{"compound": "CoNiIr₄", "space_group": "P4/mmm", "method": "DFT-LDA", "magnetization M [μB per atom]": 0.19}